DFT results

Pb2SnHg2Se5 (R3m); HSE06 (remark: doubtful: it includes the strain energy of another functional's geometry); formation energy: -0.4 eV per atom